{"compound": "GaF3(01-12) at its fivefold site", "system": "reaction Ga(OiPr)2* + F* + iPrOH(g) → Ga(OiPr)3* + HF(g) at a top Ga atom (originally bonded to 5 F), 2.01 nm² cell", "method": "ωB97M-V//r2SCAN+rVV10", "remark": "not checked against measurements; a state is an ion pair, not a neutral adsorbed molecule; a state may be metastable", "ligand uptake energy (negative = exothermic) [eV]": 0.35}
{"compound": "β-ZrF4(100) with one added ZrF4 unit", "system": "reaction Zr* + F* + H2(g) → ZrH* + HF(g) at the added Zr atom (originally bonded to 6 F), 1.54 nm² cell", "method": "HSE06-D3(BJ)//r2SCAN+rVV10", "remark": "not checked against measurements", "ligand uptake energy (negative = exothermic) [eV]": 2.02}
{"compound": "fluorinated m-HfO2(-111), F areal density 18.3 × 10¹⁴ cm⁻²", "system": "reaction Hf(hfac)3* + F* + Hhfac(g) → Hf(hfac)4* + HF(g) at a top Hf atom (originally bonded to 6 F; already out on the surface, 6.3 Å from its lattice site), in a rebuilt form of the surface, 1.31 nm² cell", "method": "HSE06-D3(BJ)//r2SCAN+rVV10", "remark": "not checked against measurements; crowded by its periodic images; the surface has many rebuilt forms, and lower ones may exist; the surface is metastable, as it has a lower form", "ligand uptake energy (negative = exothermic) [eV]": 0.32}
{"compound": "amorphous AlF3", "system": "reaction Al(NH3)* + NH3(g) → Al(NH3)2* at a top Al atom (originally bonded to 5 F), 1.39 nm² cell", "method": "HSE06-D3(BJ)//r2SCAN+rVV10", "remark": "not checked against measurements; a state may be metastable; one site of one small amorphous model", "ligand uptake energy (negative = exothermic) [eV]": -1.06}
{"compound": "(100) HfF4 surface", "system": "reaction Hf(NH2)3* + F* + NH3(g) → Hf(NH2)4* + HF(g) at a top Hf atom (originally bonded to 6 F), 1.52 nm² cell", "method": "rev-vdW-DF2//r2SCAN+rVV10", "remark": "not checked against measurements", "ligand uptake energy (negative = exothermic) [eV]": 1.18}
{"compound": "BaF2(111)", "system": "reaction Ba* + F* + HCl(g) → BaCl* + HF(g) at a top Ba atom (originally bonded to 7 F), 1.48 nm² cell", "method": "r2SCAN+rVV10", "remark": "not checked against measurements", "ligand uptake energy (negative = exothermic) [eV]": -0.29}
{"compound": "HfOF2 (amorphous)", "system": "reaction Hf(acac)* + F* + Sn(acac)2(g) → Hf(acac)2* + SnF(acac)(g) at a top Hf atom (originally bonded to 6 F), 1.39 nm² cell", "method": "ωB97M-V//r2SCAN+rVV10", "remark": "not checked against measurements; a state may be metastable; one site of one small amorphous model", "ligand uptake energy (negative = exothermic) [eV]": -0.65}
{"compound": "α-Al2O3(0001) slab with a fluorinated surface holding 15.3 F per nm²", "system": "reaction Al(CH3COO)* + F* + CH3COOH(g) → Al(CH3COO)2* + HF(g) at a top Al atom (originally bonded to 3 O and 3 F), 1.37 nm² cell", "method": "RPBE//r2SCAN+rVV10", "remark": "not checked against measurements", "ligand uptake energy (negative = exothermic) [eV]": 1.03}